CoPtNi4Cu2 in P3m1, 2 + 2 superlattice by DFT-PBEsol -> calculated E_gap 0.00 eV
InGaSSe, sheet, two layers, parallel, Se over a hollow by PBE+D3(BJ) -> calculated E_gap 1.18 eV
monoclinic magnesium metastannate in Cm, #8 by DFT-PBEsol -> average distance from Sn to its 4 nearest neighbors 2.073 angstrom
orthorhombic Ta2NbTiSi8 in C222, #21, m/n superlattice, m = 1, n = 1 by PET-OMAD-S (machine-learned potential) -> G_VRH 119.0 GPa, modulus of elasticity (Hill average) 287.2 GPa
tetragonal ReW3 in P4_2/mmc, #131 by MACE-MPA-0 (machine-learned potential) -> formation energy from the elements 0.16 eV atom⁻¹
monoclinic Mg6SSe5 in Cm, #8 by DFT-r2SCAN -> formation energy from the elements -1.50 eV atom⁻¹
monoclinic zinc metasilicate in C2/m, #12 by DFT-PBE -> calculated E_gap 2.71 eV
HfZrO4 in Pc by DFT-PBE -> cell volume per atom 11.9 Å³ per atom
monoclinic MoNbS4 in Cm, #8 by r2SCAN+D3(BJ) -> formation energy from the elements -1.16 eV atom⁻¹
niobium disulfide, two-dimensional (2D) nanosheet, bilayer, 0° twist, S atop S by PBE+D3(BJ) -> WF 6.08 eV
trigonal GaAgSeTe in P3m1, #156 by PET-OMat-S (machine-learned potential) -> cell volume per atom 23.4 Å³ per atom
trigonal ordered Hf0.5Zr0.5SnS3Se in P3m1, #156, m/n superlattice, m = 1, n = 1 by PBE+D3(BJ) -> cell volume per atom 23.0 Å³ per atom